Simulation summary

When Ba$_{2}$Sr$_{4}$N$_{3}$I$_{3}$ (No. 164) is calculated with r2SCAN+rVV10, the m$_{e}$* (∥ ab) is 0.59 m0. When CaMnF$_{5}$ (No. 15) is calculated with r2SCAN+U, the electron effective mass along b is 2.7 m0 and the electron effective mass m$_{e}$* at 12° from a is 42 m0. We ran DFT-r2SCAN on SrNb$_{2}$O$_{6}$ (No. 162) and found that its m$_{e}$* (∥ ab) is 3.9 m0 and its electron effective mass along c is 15 m0. When Rb2U3Se8 (C2/m) is calculated with r2SCAN+rVV10, the electron effective mass along b is 0.26 m0. We ran r2SCAN+rVV10 on CsKSn$_{2}$O$_{3}$ (No. 166) and found that its m$_{e}$* (∥ ab) is 0.38 m0 and its electron effective mass along c is 0.61 m0. When Sr$_{3}$MoN$_{4}$ (No. 15) is calculated with DFT-r2SCAN, the m$_{e}$* (2° from c*) is 0.91 m0, the electron effective mass m$_{e}$* at 2° from a is 1.3 m0 and the electron effective mass along b is 1.6 m0. When monoclinic Tl2ThI4Br2 (C2/m) is calculated with r2SCAN+rVV10, the m$_{e}$* (13° from c*) is 1.3 m0 and the electron effective mass perpendicular to that direction is 0.43 m0. When Fe(OH)Br (C2/m) is calculated with r2SCAN+U+rVV10, the electron effective mass along b is 4.9 m0, the electron effective mass at 7° from the c axis is 6.6 m0 and the CB effective mass m$_{e}$* at 7° from the a* direction is 32 m0. When GeSe (No. 44) is calculated with r2SCAN+rVV10, the electron effective mass along b is 0.16 m0, the electron mass parallel to the a-axis is 0.26 m0 and the electron effective mass along c is 0.68 m0. We ran DFT-r2SCAN on Nb$_{3}$Sb(PO$_{4}$)$_{6}$ (No. 146) and found that its m$_{e}$* (∥ ab) is 6.2 m0 and its electron effective mass along c is 12 m0. We ran DFT-r2SCAN on CaAuF6 (P-1) and found that its conduction-band effective mass along the [01$\bar{1}$] axis is 3.5 m0. When NiIn$_{2}$Se$_{4}$ (No. 1) is calculated with r2SCAN+rVV10, the electron mass 13° off the [11$\bar{1}$] direction is 0.87 m0, the electron mass 13° off the [1$\bar{1}$1] direction is 1.4 m0 and the electron mass 13° off the [011] direction is 3.2 m0. When Na$_{2}$BiPuS$_{4}$ (No. 10) is calculated with DFT-r2SCAN, the electron mass 11° off the [101] direction is 15 m0, the electron effective mass along b is 28 m0 and the electron mass 11° off the [10$\bar{1}$] direction is 46 m0. We ran r2SCAN+U+rVV10 on FeOF (No. 59) and found that its electron mass parallel to the a-axis is 1.7 m0. We ran r2SCAN+rVV10 on Tm2GeAt2 (P-3m1) and found that its m$_{e}$* (∥ ab) is 0.24 m0 and its electron effective mass along c is 1.7 m0. We ran r2SCAN+rVV10 on C$_{14}$H$_{19}$ClO (No. 11) and found that its electron effective mass along b is 2.1 m0 and its electron effective mass m$_{e}$* at 2° from a is 7.0 m0.